Task: estimate the PBEsol on HSE06 geometries result for a Ti substitutional on Si adjacent to a C substitutional on Si in β-Si3N4 in P63/m (charge -3, spin 1/2, about C1 symmetry, nucleus: Ti with 4 N at 1.91 to 2.07 Å, part of the defect and with the most spin).
Answer: spin density integrated over the atom's Voronoi cell 0.829 electrons

Q: What does r2SCAN ΔSCF on HSE06 geometries give for an O atom (bonded to 3 Al at 1.74 to 1.90 Å; 2.2 Å from the defect's centre; 3.0 Å into the amorphous Al2O3 from the interface at the Ga face (0001) of Al0.25Ga0.75N) at an O vacancy (charge 0; 3.6 Å into the amorphous Al2O3 from the interface at the Ga face (0001) of Al0.25Ga0.75N) in a stack of Al2O3 on Al0.25Ga0.75N(0001) (remark: atoms' shifts narrowly missed their lab check; one small model of the interface; the glass has partly ordered)?
A: The EB(O 1s, with defect) − EB(O 1s, same atom without defect) is 0.10 eV.

Q: What does DFT (r2SCAN) give for a Li interstitial adjacent to Sn at a substitutional site in Ge-I (at the experimental lattice parameters, charge state +1) (remark: such values missed their lab check; one k-point can split like atoms by about 0.3 eV)?
A: The Ge 2p XPS binding energy shift from the pristine host (initial-state approximation, one atom 5.9 Å away from the defect center) is 0.27 eV.

Q: What does DFT (PBEsol) give for a perfect crystal of hcp Ru (pulled normal to (20-21) at 0 K with the lateral lattice held and no shear, in its smallest cell, which allows no slip) (remark: not checked against measurements)?
A: The ideal tensile strength (maximum normal stress) is 51.8 GPa.

Task: estimate the RPBE on rescaled r2SCAN geometries result for an unsupported 0.23-nm-thick nanosheet with (112) faces, made of Al3Hf in I4/mmm (TiAl3-type (D0₂₂) structure, thickness 1 atomic plane) (remark: the relaxation wasn't fully converged; functionals differ widely on its moments).
Answer: highest atom-resolved magnetic moment 0.00 μ_B

Q: What does HSE06 on r2SCAN geometries give for Si-doped BAs (F-43m, 5.7×10²⁰ cm⁻³, 1.56% of B sites substituted) (periodic charge-neutral doping, pristine r2SCAN lattice constants, SOC not included) (remark: this method missed its lab check)?
A: The optical effective mass for the same electron doping modeled by a rigid Fermi-level shift in the undoped host is 0.325 m_e and the bare plasma energy for the same number of electrons in the rigid bands of the undoped host is 1.56 eV.

Q: What does PBE0-D3(BJ)/SMD//B3LYP-D4 give for the aqueous cleavage of the Si-O bond of Si(OH)2-O in the ring Si(OH)2O(SiH2O) (a cluster model of strained SiO2) by two HF (reactants plus 3 explicit H2O, preformed etchant complex conc. 1 M, associative mechanism) (remark: this method missed its lab check)?
A: The largest free energy barrier at 25 °C measured from the reactants or any preceding minimum is 35.2 kJ/mol and the decadic logarithm of the Eyring–Polanyi rate per bond in s⁻¹ at 25 °C with the pre-formed etchant complex at 1 mol dm⁻³ is 6.6.

Task: estimate the DFT (r2SCAN) result for S bound to the Ta vacancy in TaN in P-6m2 (S at a site neighboring 2 N) (remark: rough, from a coarse k-mesh).
Answer: defect relaxation volume 2.1 Å³

Task: estimate the rev-vdW-DF2 result for the reaction AlH(CH3)2Cl* + NiCl* → AlH(CH3)Cl* + Ni(CH3)Cl* on Al-terminated NiAl(100).
Answer: Al-C bond length in the transition state (breaking bond) 3.39 angstrom, transition-state C–Ni distance for the bond being formed 3.41 angstrom, ν_imag of the transition state (magnitude, slab frozen) 126 1/cm, transition-state net Bader charge of the adsorbate -3.83 e and E_ZPE(TS) − E_ZPE(IS) -0.04 eV

Q: What does rev-vdW-DF2 give for the transition state for diffusion of S into the stepped Rh(211) surface (S areal density 1.4 nm⁻², path endpoints: lowest-energy subsurface sites ≤ 2.15 Å and 2.15–4.3 Å deep) (remark: the saddle leads to a state with a displaced host atom)?
A: The maximum atomic displacement d_max in the host is 0.89 angstrom and the strain energy in the host matrix is 3.18 eV.

Q: What does LDA on r2SCAN+rVV10 geometries give for a shorted capacitor of tetragonal (P42/nmc) HfO2 (100) between RuAl(110) electrodes (8 cation planes thick, clamped to the polar phase's lattice, pseudocubic indices, fourfold axis in the plane along the polar phase's long axis, CsCl-type RuAl strained to fit the film, abrupt single-domain model) (remark: the same calculation in HSE06 missed its lab check; the film's middle turned polar)?
A: The n-type Schottky barrier height ΦBn (mean of the two interfaces) is 1.16 eV and the hole barrier height averaged over both interfaces is 3.10 eV.

Q: What does hybrid DFT (HSE06) give for nitrogen substituting for oxygen near the interface of amorphous HfO2 on amorphous SiO2 (1.3 Å into the amorphous HfO2 from interface 1, at a site bonded to 3 Hf, Fermi level at the VBM of amorphous HfO2, against N2 molecules and O2 molecules) (remark: one site in one model; a nearby site is lower; a lower state of another sort isn't counted; includes a wider rearrangement of the stack; not converged with the cell's size; not checked against measurements)?
A: The formation energy of the defect with charge q = +4 is -2.19 eV.

Q: What does PBE0-D3(BJ) on r2SCAN+rVV10 geometries give for the reaction Si-O + HCl → Si-Cl + H-O of one molecule with one Si-O bond in amorphous-phase Al2SiO5 (attack at the Si of one SiO4 unit, 1.63 Å bond taken as typical, leaving O shared by 2 Si with a bridging angle of 137°) (remark: a learned potential made the glass)?
A: The calculated gamma-point energy gap of the simulation cell before exposure to the molecule is 6.62 eV, the calculated Eg(Γ) of the cell in the reactant complex is 6.57 eV, the calculated Eg (Γ point, TS) is 6.53 eV and the calculated product-state energy gap of the cell at the Gamma point is 6.63 eV.

Q: What does LAK on r2SCAN geometries give for an O atom (bonded to 1 In, 1 Ga and 2 Zn at 1.83 to 2.35 Å) in amorphous oxide with a metal composition of In:Ga:Zn = 5:1:6 (defect-free quenched configuration #5) (remark: such values missed their lab check; a learned potential made the glass)?
A: The ¹⁷O quadrupole coupling C_Q (eQV_zz/h) is -2.87 MHz.

Task: estimate the TASK result for H-decorated O vacancy near the interface of amorphous ZrO2 on amorphous Al2O3 (5.4 Å into the a-ZrO2 from interface 1) (remark: one site in one model; the glass itself may hold the carrier; includes a wider rearrangement of the stack; its depth differs with its charge; the same calculation in HSE06 missed its lab check).
Answer: (+1/-1) charge transition level above the VBM of amorphous ZrO2 3.96 eV

Task: estimate the DFT (PBEsol) result for rock salt GaN with Be on 4.17% of the cation sites and Zr on 4.17% of the cation sites (stress-free, one quasi-random Ga44Be2Zr2N48 cell) (remark: not checked against measurements).
Answer: a lattice parameter 4.241 angstrom